Computed values

Sn2GeMgO4, nanosheet, +1.6% uniaxial strain along a shortest lattice vector
functional: PET-OMAD-S (machine-learned potential)
ΔE vs. the undeformed cell: 0.877 meV per atom
uniaxial stress (tension positive): 0.500 N/m

Ru3RhCo2Al6 (Cm), -1.2% biaxial strain in the (001) plane
functional: GGA-PBEsol
ΔE vs. the undeformed cell: 5.287 meV per atom
average in-plane stress (σxx + σyy)/2 (tensile > 0): -5.474 GPa

trigonal In3GaAl2N6 (P3m1), +1.6% uniaxial strain along [11-20]
functional: PET-OMat-S (machine-learned potential)
ΔE vs. the undeformed cell: 2.162 meV per atom
uniaxial normal stress (compression negative): 3.137 GPa

monoclinic Sn3GeSi2N8 (Pm), +0.5% biaxial strain in the (100) plane
functional: GGA-PBE
ΔE vs. the undeformed cell: 0.372 meV per atom
average in-plane stress (σxx + σyy)/2 (tensile > 0): 0.980 GPa

zinc-blende CdSe (F-43m), +1.5% shear strain between [001] and [110]
functional: TPSS
ΔE vs. the undeformed cell: 0.440 meV per atom
shear stress τ: 0.321 GPa

rock-salt BaTe (Fm-3m), -3% uniaxial strain along [111]
functional: PET-OMat-S (machine-learned potential)
ΔE vs. the undeformed cell: 3.597 meV per atom
uniaxial normal stress (compression negative): -0.823 GPa

GeSi2O6 (C222), -0.8% biaxial strain in the (001) plane
functional: r2SCAN meta-GGA
ΔE vs. the undeformed cell: 0.727 meV per atom
average in-plane stress (σxx + σyy)/2 (tensile > 0): -1.005 GPa

cubic LiTl2InF6 (Fm-3m), +2% uniaxial strain along [001]
functional: PET-OMAD-S (machine-learned potential)
ΔE vs. the undeformed cell: 0.482 meV per atom
uniaxial normal stress (compression negative): 0.505 GPa

hexagonal NiFe (P-6m2), -2.4% uniaxial strain along [1-100], other dimensions held
functional: SevenNet-l3i5 (machine-learned potential)
ΔE vs. the undeformed cell: 4.595 meV per atom
uniaxial normal stress (compression negative): -5.785 GPa

Ti3Se5S, nanosheet, +1.5% biaxial strain in its plane
functional: GFN1-xTB (tight binding)
ΔE vs. the undeformed cell: 2.052 meV per atom
average in-plane stress (tensile positive): 0.621 N/m

Li2BaTa2O7 (I4/mmm), +0.75% uniaxial strain along [110]
functional: GGA-PBEsol
ΔE vs. the undeformed cell: 0.485 meV per atom
uniaxial normal stress (compression negative): 1.850 GPa

trigonal La2O2Se (P-3m1), +2% uniaxial strain along [0001]
functional: PET-OMat-S (machine-learned potential)
ΔE vs. the undeformed cell: 3.133 meV per atom
uniaxial normal stress (compression negative): 2.348 GPa

trigonal Hf3S4Se2 (P-3m1), +1% biaxial strain in the (0001) plane
functional: PBE+D3(BJ)
ΔE vs. the undeformed cell: 2.032 meV per atom
average in-plane stress (σxx + σyy)/2 (tensile > 0): 1.530 GPa

WMoS4, sheet, -0.5% biaxial strain in its plane
functional: r2SCAN meta-GGA
ΔE vs. the undeformed cell: 0.964 meV per atom
average in-plane stress (tensile positive): -0.941 N/m

monoclinic HfPtS4 (P2/m), -3.6% biaxial strain in the (100) plane, other dimensions held
functional: PBE+D3(BJ)
ΔE vs. the undeformed cell: 28.52 meV per atom
average in-plane stress (σxx + σyy)/2 (tensile > 0): -6.753 GPa

Ti2TaWCo8 (R3m), +2% biaxial strain in the (0001) plane
functional: EAM (force field)
ΔE vs. the undeformed cell: 9.535 meV per atom
average in-plane stress (σxx + σyy)/2 (tensile > 0): 5.630 GPa